DFT results

HoTi2Al [Cmmm]
functional: r2SCAN
remark: 4f moments left out; the magnetic order is undecided
net magnetization: 0.08 μB/atom

CaYPt2 [Cmcm]
functional: revTPSS
net magnetization: 0.00 μB/atom

NaMn4FeW2O12 [P1]
functional: r2SCAN+U
remark: the magnetic order is undecided
net magnetization: 0.75 μB/atom

PdTiO4 [I-4m2]
functional: r2SCANh
net magnetization: 0.00 μB/atom